Simulation summary

formula & case & theory & remark & initial-state O 1s binding-energy shift (relative to its element's mean in the defect-free film) [eV] & initial-state O 1s binding-energy shift (relative to the same atom without the defect) [eV] \\
\hline
low-density a-InGaZnO₄ (ρ = 5.24 g/cm³) & O atom (bonded to 3 In; to 4 In without the defect; 2.33 Å from the defect) at an O vacancy (charge 0; the missing O was bonded to 2 In and 1 Zn; nearest metals In at 1.8 Å, Zn at 2.1 Å, In at 2.5 Å, Ga at 3.1 Å and Ga at 3.6 Å) & DFT (r2SCAN) & not checked against measurements; a learned potential made the glass; with the core hole its sign may differ & 0.21 & 0.14 \\